Calculated properties

With rVV10, we obtain for Co4GeSi (Pmc21) (spins ferromagnetic) a net magnetic moment μ of 0.2 Bohr magnetons per atom.
With PBE, we obtain for SrMn2O4 (C2/c) (+1.5% [100] uniaxial strain, lateral dimensions fixed) a net magnetic moment μ of 0.0 Bohr magnetons per atom.
Calculations on NaCo2TlO4 (C2/m) with PBE+U yield a net magnetic moment μ of 0.7 Bohr magnetons per atom.
With r2SCAN, we obtain for Mn2Ni4HgGe (R-3m) a net magnetic moment μ of 1.2 Bohr magnetons per atom.
With PBEsol, we obtain for MnFePtCo (P4mm) (uniaxial strain ε = -3% along [001]) a net magnetic moment μ of 2.2 Bohr magnetons per atom.
Calculations on K2Fe3SnF12 (C2/m) with r2SCAN yield a net magnetic moment μ of 0.2 Bohr magnetons per atom.
Calculations on Fe6TeSe5 (R3) (P = 8 GPa) with r2SCAN yield a net magnetic moment μ of 0.0 Bohr magnetons per atom.
With r2SCAN, we obtain for AgFeMn2O6 (R3) a net magnetic moment μ of 0.1 Bohr magnetons per atom.
With PBE, we obtain for CoGa (Pm-3m) (fixed RuGa cell) a net magnetic moment μ of 0.2 Bohr magnetons per atom.
With PBEsol, we obtain for MnFeTi2O6 (R3) (P = 4.5 GPa) a net magnetic moment μ of 0.1 Bohr magnetons per atom.
Measurements on unstrained NiCr2O4 (spinel, Fd-3m) find a saturation moment per atom of 0.0471 μB. Calculations on NiCr2O4 (Fd-3m) (-1.5% uniaxial strain along [001]) with BLYP yield a net magnetic moment μ of 0.6 Bohr magnetons per atom.
With PBE, we obtain for FeCoPt2 (Cmmm) a net magnetic moment μ of 1.4 Bohr magnetons per atom.
With PBEsol, we obtain for LiMn2O3 (C2/c) (remark: not the ground state) a net magnetic moment μ of 1.3 Bohr magnetons per atom.
With optB88-vdW, we obtain for VNF (Cmmm) (remark: not the ground state) a net magnetic moment μ of 0.2 Bohr magnetons per atom.
Calculations on Fe2OS (R-3m) (fixed Co2OS cell) with PBE yield a net magnetic moment μ of 0.0 Bohr magnetons per atom.
Experiment gives unstrained FeCr2S4 (spinel, Fd-3m) a saturation moment per atom of 0.227 μB. Calculations on FeCr2S4 (Fd-3m) (+2.4% uniaxial strain along [110], other dimensions held) with HSE06 yield a net magnetic moment μ of 0.3 Bohr magnetons per atom.